DFT results

| Formula | Symmetry | Method | Heat of formation [eV atom⁻¹] |
|---|---|---|---|
| Sc₃Os₃Cu₂Be | No. 12 | r²SCAN | -0.35 |
| K₂NaBi | No. 225 | r2SCAN+rVV10 | -0.40 |
| NaOH·2H2O | P4mm | r2SCAN+rVV10 | -1.20 |
| La₂Ni₂O₅ | No. 123 | r2SCAN+U | -2.51 |